Simulation summary

| Compound | Symmetry | System | Functional | Remark | Mean density of states in a window of roughly ±0.4 eV centred on E$_{F}$ [states/eV per atom] |
|---|---|---|---|---|---|
| La$_{4}$SiAs$_{2}$Se | P2/m | phosphorus replacing silicon (P$_\text{Si}$), x_P = 25% | HSE06 | doubtful: the average over energy may be far from the value at the Fermi level itself, and can even change the other way | 0.159 |
| Pd5Au2Te | C2/m | - | SOGGA | - | 0.653 |
| WC-type WN | - | cobalt replacing tungsten (Co$_\text{W}$), site fraction 1/18 | MS0 | - | 0.443 |
| SrCa$_{2}$LaRu | P4/mmm | - | vdW-DF-cx | - | 0.860 |